With DFT-HSE06, we obtain for Ag2GaBS4 (I-4) a calculated E_g^dir of 2.944 eV.